Calculated properties

r2SCAN+U gives KMnW2O8 (C2/m, No. 12) a calculated energy band gap of 1.93 eV.

r2SCAN+rVV10 predicts that C3H6ClNO (P21/c, No. 14) has a calculated energy band gap of 5.24 eV.

r²SCAN predicts that Ti8Si2C3N3 (P-3m1, No. 164) has a calculated energy band gap of 0.00 eV.

HSE gives CaCuMg6O8 (P4/mmm, No. 123) a calculated energy band gap of 0.81 eV.

HSE gives Fe17O18 (P-1, No. 2) a calculated energy band gap of 1.92 eV.

r²SCAN predicts that Sr2Zn2In3 (Cmcm) has a calculated energy band gap of 0.00 eV.

r2SCAN+rVV10 gives Na2Al2Sb3 (P21/c, No. 14) a calculated energy band gap of 0.96 eV.

HSE predicts that Sr4CaFe2O6S2 (P-4m2) has a calculated energy band gap of 3.70 eV.

HSE predicts that RbEuIrH6 (F-43m, No. 216) has a calculated energy band gap of 2.73 eV.

HSE gives Fr2PdCl6 (Fm-3m) a calculated energy band gap of 2.58 eV.

HSE predicts that K3ReO4 (I-42m, No. 121) has a calculated energy band gap of 3.44 eV.

r²SCAN predicts that Cu4Au3Zn (Immm, No. 71) has a calculated energy band gap of 0.00 eV.

HSE gives ferroelastic K3Na(SeO4)2 a calculated energy band gap of 5.96 eV.

r²SCAN predicts that RhPd2Ga8 (C2/m, No. 12) has a calculated energy band gap of 0.00 eV.

HSE gives PdZr2S4 (Cm, No. 8) a calculated energy band gap of 1.13 eV.

HSE gives HoAuGe (P63mc) (remark: 4f levels left out) a calculated energy band gap of 0.00 eV.

HSE gives YAgMo2O8 (C2/m, No. 12) a calculated energy band gap of 3.68 eV.

r2SCAN+U+rVV10 gives C3H7NNiO7 (P212121, No. 19) a calculated energy band gap of 4.51 eV.

HSE predicts that cubic BaTiO3 has a calculated energy band gap of 3.22 eV. Measurements on it find a band gap of 3.41 eV (thermal gap from high-temperature equilibrium conductivity (above 600 C), conductivity minimum vs PO2).

HSE predicts that MnTiMoO6 (P42nm, No. 102) has a calculated energy band gap of 1.34 eV.

r2SCAN+rVV10 gives Rb2PaPo3 (C2/m, No. 12) a calculated energy band gap of 0.96 eV.

HSE gives LaPuN2 (R-3m, No. 166) a calculated energy band gap of 0.00 eV.

HSE gives BiAlRhO6 (P-31c, No. 163) a calculated energy band gap of 0.50 eV.

r²SCAN gives Ag3P11 (Cm, No. 8) a calculated energy band gap of 0.97 eV.

HSE predicts that C4H12Cl4S2Zr (Cc, No. 9) has a calculated energy band gap of 4.33 eV.

r²SCAN gives Sc2PdSi (Amm2, No. 38) a calculated energy band gap of 0.00 eV.

r2SCAN+U gives LiGaUCl6 (P-31c, No. 163) a calculated energy band gap of 1.58 eV.

HSE gives NO3Br (P212121) a calculated energy band gap of 3.66 eV.

HSE gives RbZnTiCl6 (C2) a calculated energy band gap of 2.84 eV.

HSE gives Ga3Sn5F19 (I4cm, No. 108) a calculated energy band gap of 5.08 eV.

HSE predicts that AgScCr2O7 (C2, No. 5) has a calculated energy band gap of 1.48 eV.

HSE predicts that YScAu6 (C2/m, No. 12) has a calculated energy band gap of 0.00 eV.